Calculated properties

am-Al₂O₃ with a surface OH concentration of 7.2 per nm², surface Al atom (bonded to 5 O, and to O of the adsorbate; 3.4 Å below the adsorbate-free surface's top heavy atom) beside intact adsorbed H2O, coverage 0.90 × 10¹⁴ cm⁻² / PBEsol ΔSCF on r2SCAN+rVV10 geometries (remark: one small patch, and a learned potential made the glass; the surface is metastable, as it has a lower form) / Al 2p3/2 binding energy shift relative to the substrate peak 0.07 eV
nickel at the Σ3 (111)[11̄0] symmetric tilt grain boundary in fcc copper, 0.66 nm² per solute atom / RPBE (remark: only its sign in r2SCAN was checked against measurements) / change in ideal work of separation per segregant atom, Rice-Wang thermodynamic model, segregant at its most favourable site on either fracture surface (negative if embrittling) 0.02 eV
am-SiO₂ with a surface OH concentration of 4.1 per nm², Si atom (in C3H9Si; bonded to 3 C, and to O of the surface) of the adsorbed product of the step O-H* + SiMe3Cl → O-SiMe3* + HCl, coverage 0.69 × 10¹⁴ cm⁻² / r2SCAN ΔSCF on r2SCAN+rVV10 geometries (remark: not checked against measurements; one small patch, and a learned potential made the glass; the surface is metastable, as it has a lower form; the product may have lower forms) / Si 2p3/2 binding energy minus that of Si bonded to 3 C and one Cl in Si(CH3)3Cl gas -0.31 eV / initial-state part of the Si 2p3/2 shift (relative to Si bonded to 3 C and Cl in gaseous SiMe3Cl) 0.17 eV / final-state (screening) part of the Si 2p3/2 shift (relative to Si bonded to 3 C and Cl in gaseous SiMe3Cl) -0.48 eV
process HfClBr₃(g) + e⁻ → HfClBr₂(g) + Br⁺(g) + 2e⁻ / B2GP-PLYP-D3(BJ)//ωB97X-D3(BJ) (remark: not checked against measurements) / thermochemical reaction threshold ΔE(0 K) 16.29 eV
baddeleyite-type HfO₂, titanium at an interstitial site (Tiᵢ), ground-state configuration in each charge state / HSE06 (remark: the spin is unsure; not checked against measurements) / min eig(Pij), elastic dipole tensor, q = +2, EF − E_VBM = 0 (positive for expansion) -0.8 eV / second-largest principal value of the elastic dipole tensor Pij at q = +2 with the Fermi level at the valence band edge (positive sign for expansion) 11.5 eV / maximum eigenvalue of the elastic dipole tensor Pij for q = +2 and EF = E_VBM (positive = expansive) 21.5 eV
cubic RuSi in Pm3̄m, sulfur interstitial migration, H₂S and H₂ partial pressures of 1 bar each, dilute-solution approximation, compound formation neglected / RPBE + harmonic transition-state theory on rescaled r2SCAN geometries and vibrations (remark: not checked against measurements; the small cell strains the interstitial, raising its energy; the small cell strains the saddle, raising its energy) / log10 permeability in atoms/(m·s) at 100 °C -82.0 / log10 permeability in atoms/(m·s) at 400 °C -36.6 / log10 permeability in atoms/(m·s) at 800 °C -15.5
the reaction NH2CH2CH2NH* → NH2CH2CH2N* + H* on Al/Ni-terminated NiAl(110) / optB88-vdW//rev-vdW-DF2 (remark: the same calculation in rev-vdW-DF2 missed its lab check) / activation barrier relative to the adsorbed reactant 1.00 eV
gas-phase reaction Rh(MeCp)(C4H6) → Rh(MeCp) + butadiene, C4H6: butadiene / ωB97M(2)//PBE0-D3(BJ) (remark: not checked against measurements) / bond dissociation enthalpy, ΔH_298 371.6 kJ mol⁻¹
the aqueous cleavage of the Si-C bond of SiF3-CH3 (a cluster model of a low-k organosilicate) by water (helped by NH3), 3 further explicit waters, etchant at 1 mol/L, associative path / LC-ωPBE-D3(BJ)/SMD//B3LYP-D4 (remark: this method missed its lab check) / ΔG(separated reactants → reactant complex) at 25 °C 31.6 kJ mol⁻¹ / ΔG‡(TS1) vs. separated reactants (Si–O formation + H transfer, 25 °C) 39.3 kJ mol⁻¹ / Gibbs free energy of the intermediate (adduct) relative to the separated reactants at 25 °C -13.1 kJ mol⁻¹ / Gibbs energy of the second transition state relative to the separated reactants (Si-O forms, Si-C breaks and H transfer, 25 °C) 127.9 kJ/mol / product-complex free energy at 25 °C, referenced to the free reactants -114.7 kJ mol⁻¹
Co substituting for Si at the asymmetric 61.9° grain boundary (1 -5 5)/(-7 -1 1) (Σ17) in fluorite CoSi2, most favorable arrangement found at an antisite density of 7.93 nm⁻² / LAK + Landauer transport (remark: the same calculation in r2SCAN missed its lab check on pure metals' clean boundaries; includes any change in the boundary's own structure; a lower structure may exist; without spin, though a magnetic state lies lower; may not be converged) / additional specific resistance due to the solute 0.43 fΩ m²
an O vacancy with added 2 H near the interface of monoclinic HfO2(001) on amorphous SiO2, 1.5 Å into the monoclinic HfO2 from interface 1 / HSE06 (remark: one site in one model) / net magnetic moment (spin only) in charge state +2 0.00 μ_B
Zr₂Al₂O₇ with an amorphous structure, one He atom, deepest energy well in a single cell, centered 2.54 Å from the closest atom of the undisturbed matrix, with a closest contact of 2.57 Å between He and O / PBE0-D3(BJ) on r2SCAN+rVV10 geometries (remark: not checked against measurements; a learned potential made the glass) / E_sol (vs. free gas, < 0 if bound) 0.16 eV
Si, vanadium at an interstitial site, charge +1, spin 2, about D2d symmetry, nucleus: Si with 4 Si at 2.35 to 2.36 Å, 5.95 Å from the atom with the most spin, mean of 8 alike / HSE06 (remark: the ground state is unsure) / net unpaired spin inside the atomic Voronoi polyhedron 0.007 electrons / PAW-sphere s spin population of the atom 0.001 electrons / p-orbital spin population in the atom's PAW sphere 0.002 electrons
shorted FeCAP made of (001)-oriented Pca21 Hf₀.₅Zr₀.₅O₂ and (111)-oriented, titanium-terminated TiN electrodes, 8 cation planes thick, ordered alloy, rock-salt TiN strained to fit the film, abrupt single-domain model, polarization counted from cubic fluorite, with 1 O removed for each outermost cation at its top interface, polarized away from the top interface / r2SCAN+rVV10 (remark: not checked against measurements; the film became distorted at an interface) / polarization along the film normal for the mid-film structure at zero electric field, with respect to cubic fluorite 47.2 μC/cm² / electric flux density D at mid-thickness of the film 45.7 μC/cm² / mid-film strain along the film normal, referenced to bulk with identical in-plane lattice constants 0.2 % / bulk-averaged out-of-plane polar cation–anion offset Δz_bulk 0.29 Å
Mo(110) (clean surface), hexanethiol adsorbed, surface cell area 1.12 nm², p = 10 Pa / transition-state theory on r2SCAN+rVV10 / lg θeq for molecular adsorption at 250 °C, with no reactions considered 0.0
bare TiN(100) surface, MoCl5 adsorbed on a full inhibitor layer of 1-hexyne (bound by BuCCH → C6H9* + ½ H2; 5.6 per nm²), less one molecule per cell,, in-plane cell area 1.78 nm² / transition-state theory on rev-vdW-DF2//r2SCAN+rVV10 (remark: not checked against measurements; the adsorbed precursor is ionized, so this holds only at about one per cell; with estimated vibrations) / Arrhenius parameter Ea of molecular desorption at 400 °C 1.14 eV / decadic logarithm of the molecular desorption rate constant in s⁻¹ at 250 °C 5.8 / decadic logarithm of the molecular desorption rate constant in s⁻¹ at 400 °C 8.3 / decadic logarithm of the molecular desorption rate constant in s⁻¹ at 550 °C 9.8